Calculations on the reaction Ir(MeCp)(cod)* → Ir(cyclo[CCH2CH2CHCHCH2CH2CH])(MeCp)* + H* on Ir(211) (cod: 1,5-cyclooctadiene) with harmonic transition-state theory on rev-vdW-DF2 (remark: this method missed its lab check on barriers; an adsorbate's ring lies on the surface, and has nearly left its metal) yield a log10(k_f/s⁻¹) at 200 °C of 10.7, a log10(k_f/s⁻¹) at 300 °C of 11.1, a log10(k_f/s⁻¹) at 400 °C of 11.4 and a log10 of the reverse rate constant in s⁻¹ at 300 °C, per site at unit coverages of -3.1. Calculations on Ta-substituted Mo(111) (one host atom replaced in the top layer) with rev-vdW-DF2 yield a signed vertical distance of Ta above the clean slab's top atoms of 0.08 Å, an off-centre displacement of the tantalum atom of 0.08 Å, a shortest Ta–Mo distance of 2.55 Å, a Ta Bader charge of 0.30 e and a largest shift in a host atom's position of 0.02 Å. With r2SCAN on r2SCAN+rVV10 geometries, we obtain for a C atom (in CH3Al; bonded to 3 H and Al) of the adsorbed product of the step AlMe2* → AlMe* + Me* (earlier: AlMe3 monomer dissociates at its bond to Me) on bare Rh(111) (coverage 1.01 per nm²) (remark: the product may have lower forms) an initial-state Bader charge of C (no core hole) of -0.71 e, a final-state Bader charge of C, including the core-hole charge of -1.37 e and a Bader electron gain ΔN of the adsorbate in response to core ionization (overestimates the transferred charge) of 0.72. Calculations on a pair made of C substituting for O and Y substituting for Al in corundum (Al2O3) (charge +3, spin 1/2, about C1 symmetry, nucleus: C with 2 O at 1.40 to 1.41 Å, 2 Al at 2.19 to 2.27 Å and 1 Y at 2.31 Å, part of the defect and with the most spin) with HSE06 yield an A(¹³C) principal value (smallest in magnitude) of 44.6 MHz, a ¹³C hyperfine principal value A_2 (intermediate in magnitude) of 47.1 MHz, a ¹³C hyperfine tensor eigenvalue with the largest absolute value of 259 MHz and a part of the ¹³C hyperfine constant a_iso due to core-electron spin polarization of -80.4 MHz.